DFT results

Formula; Symmetry; Method; Result
CdNi4Tm; No. 216; r2SCAN; "permittivity at 633 nm (ε1) -12; permittivity at 633 nm (ε2) 18"
Al4PdNi15; No. 123; r2SCAN; "magnetisation 0.32 T; spin polarisation at Fermi level -50 %"
Ba2Au7Bi; P-4m2; r2SCAN; resistivity times mean free path along worst axis 61.1 ×10⁻¹⁶ Ω m²
ZnNaO; No. 12; r2SCAN; "electron density of states mass 1.4 m_e; effective density of conduction states at 300 K 4e+19 per cm³; distance to the next conduction band 2.70 eV; hole mass 0.74 m_e; hole density of states mass 2.5 m_e; effective density of valence states at 300 K 9.6e+19 per cm³"
TaNb2Mn; P4/mmm; r2SCAN; "states at Fermi level with spin-orbit coupling 1.06 per eV per atom; cohesive energy with spin-orbit coupling 5.81 eV/atom"
C4H13NO6P2Zn; P-1; r2SCAN+rVV10; "elastic constant (C44) 22.0 GPa; elastic constant (C55) 8.1 GPa; elastic constant (C66) 8.3 GPa; elastic constant (C14) -8.0 GPa; elastic constant (C15) 2.7 GPa; elastic constant (C16) -1.1 GPa"
Ir6TaTi5; No. 71; r2SCAN; mean interband ε2 from 800 to 2500 nm 30
CuPd3Hf8; No. 123; r2SCAN; "width of hyperbolic range 0.00 eV; mean interband ε2 from 800 to 2500 nm 32"
Ga12AuLa4; No. 229; r2SCAN; "absorption of a small sphere in water (400 to 700 nm) 13 μm²/μm³; absorption of a small sphere in water (700 to 1350 nm) 3.2 μm²/μm³"
NbFeSe3; No. 11; r2SCAN+rVV10; "mean Bader charge (Fe) 0.62 e; mean Bader charge (Nb) 1.58 e; mean Bader charge (Se) -0.73 e"
Ba2Ca3Au4; P21/c; r2SCAN; "mean Bader charge (Ba) 1.18 e; mean Bader charge (Ca) 1.35 e; mean Bader charge (Au) -1.60 e"
LiCs2GeCl5; No. 36; r2SCAN+rVV10; "energy above hull 61 meV/atom; cohesive energy 3.35 eV/atom; density 3.20 g/cm³"
Pt5Pd2Ti2; No. 12; r2SCAN; volume 15.1 Å³ per atom
PuLaO2Te; No. 107; r2SCAN; "nearest neighbours (Pu–O) 2.34 Å; nearest neighbours (La–O) 2.38 Å; nearest neighbours (Pu–Te) 3.52 Å"
BiAgCa; No. 189; HSE06; theoretical band gap 0.00 eV
Pu3ZnRb2O12; No. 166; r2SCAN; "electron density of states mass 12 m_e; effective density of conduction states at 300 K 9.9e+20 per cm³; distance to the next conduction band of its spin 0.00 eV; hole mass 15 m_e; hole density of states mass 8.2 m_e; effective density of valence states at 300 K 5.9e+20 per cm³"